First-principles data

Within rev-vdW-DF2, the elementary step SiH2I2* → SiH2I* + I* on Si-terminated MoSi2(112) (tetragonal phase) at an initial I* coverage of 5.6 nm⁻² (cell cross-section 1.24 nm^2) (remark: this method missed its lab check on clean surfaces' barriers; the surface itself rearranges; the barrier may be far too high, as the path may not begin at the reactant's lowest pose; the layer rearranges into a higher form than its reference, and a lower one may exist; the search may have missed a lower arrangement of the layer) is found to have an E_TS − E_IS, with the adsorbed reactant as initial state of 1.25 eV. Within DFT-HSE06, the H-decorated V_N near the interface between Si3N4 and the polar Al0.25Ga0.75N surfaces (depth 1.4 Å in Al0.25Ga0.75N from interface 1 between metal-polar (0001) Al0.25Ga0.75N and Si3N4) (remark: one site in one model; the passivant doesn't stay bonded at the defect; its depth differs with its charge) is found to have a net spin magnetic moment in charge state +2 of 0.00 Bohr magnetons, a distance from the H atom to its nearest bonded neighbor, N, in the +2 charge state of 1.031 Å and an IAO charge of the H atom, charge state +2 of 0.31 e. subsurface O migration toward the (10-10) surface of Ru (O coverage 14.4 atoms/nm² (10 per cell), most weakly bound atom moving from its most stable subsurface site (depth ≤ 2.15 Å) to its most stable surface site, the rest staying adsorbed) was studied in r2SCAN+rVV10 on rescaled rev-vdW-DF2 geometries (remark: not checked against measurements), where its overall classical barrier height (ZPE excluded) equals 0.80 eV. One impact of a neutral 25 eV F atom on monolayer graphene in vacuum (incident along the normal, aimed at a point 0.1 Å from the highest C atom, on a line that passes 0.10 Å from C at the top and 1.36 Å from C at the top, slab at 0 K, depths below the host's highest atom, negative above it) was studied in r2SCAN molecular dynamics (remark: one trajectory, not a mean), where its total kinetic energy of the slab atoms after 0.6 fs equals 0.00 eV, its total kinetic energy of the slab atoms after 4.4 fs equals 0.00 eV, its total kinetic energy of the slab atoms after 8.2 fs equals 0.04 eV, its total kinetic energy of the slab atoms after 12.7 fs equals 1.07 eV, its total kinetic energy of the slab atoms after 13.9 fs equals 5.20 eV and its total kinetic energy of the slab atoms after 34.8 fs equals 8.63 eV.